{"compound": "TlTa(PO4)2", "space_group": "No. 164", "method": "r2SCAN", "calculated E_gap [eV]": 3.7}